[GGA-PBEsol] TiMo2AlC2 in P63/mmc: density = 6.78 g/cc, DOS at the Fermi level = 0.48 per eV per atom
[r²SCAN] YTh in P-6m2: density = 8.17 g/cc, ΔE vs. competing phases = 96 meV atom⁻¹, cohesive energy per atom = 4.94 eV/atom
[r²SCAN+rVV10] K2Ge2Si2O7 in P-3m1: density = 3.45 g/cc, ΔE vs. competing phases = -31 meV atom⁻¹, cohesive energy per atom = 5.46 eV/atom
[r²SCAN] LuMgF5 in Pmma: density = 5.06 g/cc, ΔE vs. competing phases = 96 meV atom⁻¹, cohesive energy per atom = 5.55 eV/atom